amorphous InGaZnO4, H atom (neighbours Zn at 1.59 Å (which has 3 O), In at 1.93 Å (5 O); nearest O at 2.67 and 2.70 Å) at interstitial H (charge -1; as H on metal; nearest metals Zn at 1.6 Å, In at 1.9 Å, Zn at 2.6 Å, Ga at 3.0 Å and In at 3.3 Å) by DFT (r2SCAN) (remark: such values missed their lab check, which had only other elements; a learned potential made the glass; usually not the lowest form at this charge) -> ²H C_Q 0.077 MHz, EFG asymmetry parameter η 0.18